a photodiode's simulation (drift-diffusion, with HSE06's gap and carriers and r2SCAN+rVV10's spectrum) run on CaB2C2 [I4/mcm] (remark: for evenly absorbed light, since the calculation absorbs none) finished: photodiode 3 dB bandwidth = 39.28 GHz, saturation photocurrent per unit area = 17345.1 A/cm²
a photodiode's simulation (drift-diffusion, with HSE06's gap and AMSET on r2SCAN's bands) run on chalcopyrite-type ZnSiP2 finished: photodiode 3 dB bandwidth = 20.93 GHz, bandwidth-efficiency product = 20.93 GHz, saturation photocurrent per unit area = 2066.7 A/cm², photodiode quantum efficiency (QE) at 213 nm = 100 %
a photodiode's simulation (drift-diffusion, with HSE06's gap and AMSET on r2SCAN's bands) run on strontium gallium sulfide SrGa2S4 [Cccm] finished: photodiode 3 dB bandwidth = 6.47 GHz, bandwidth-efficiency product = 6.47 GHz, saturation photocurrent per unit area = 545.0 A/cm², photodiode quantum efficiency (QE) at 213 nm = 100 %
a photodiode's simulation (drift-diffusion, with HSE06's gap and AMSET on r2SCAN's bands) run on lead bismuth selenide PbBi2Se4 [R-3m], wavelength: 1000, thickness: 2500, diameter: 30, bias: 5, gap: HSE06, bands: semilocal finished: photodiode 3 dB bandwidth = 9.09 GHz, photodiode quantum efficiency (QE) at 1000 nm = 100 %, bandwidth-efficiency product = 9.09 GHz, saturation photocurrent per unit area = 2466.2 A/cm²
a photodiode's simulation (drift-diffusion, with HSE06's gap and AMSET on r2SCAN's bands) run on Zn2AgBO4 [I-42m] finished: photodiode 3 dB bandwidth = 6.02 GHz, bandwidth-efficiency product = 6.02 GHz, saturation photocurrent per unit area = 337.1 A/cm², photodiode quantum efficiency (QE) at 355 nm = 100 %
a photodiode's simulation (drift-diffusion from r2SCAN and HSE06, with an input set by hand) run on sapphire (Al2O3), wavelength: 193, thickness: 2000, diameter: 80, bias: 5, gap: HSE06, bands: semilocal, hole mobility: 3 (remark: for evenly absorbed light, since the calculation absorbs none) finished: photodiode 3 dB bandwidth = 0.55 GHz, saturation photocurrent per unit area = 181.9 A/cm²
a photodiode's simulation (drift-diffusion from r2SCAN+rVV10 and HSE06, with an input set by hand) run on Na2CdGe2S6 [Cc], wavelength: 355, thickness: 2000, diameter: 80, bias: 5, gap: HSE06, bands: semilocal, hole mobility: 2 (remark: with an input set by hand) finished: photodiode 3 dB bandwidth = 0.31 GHz, photodiode quantum efficiency (QE) at 355 nm = 55 %, bandwidth-efficiency product = 0.17 GHz, saturation photocurrent per unit area = 75.3 A/cm²
a photodiode's simulation (drift-diffusion, with HSE06's gap and AMSET on r2SCAN's bands) run on Ag2GeO3 [P2_12_12_1] finished: photodiode 3 dB bandwidth = 1.89 GHz, bandwidth-efficiency product = 1.89 GHz, saturation photocurrent per unit area = 83.6 A/cm², photodiode quantum efficiency (QE) at 355 nm = 100 %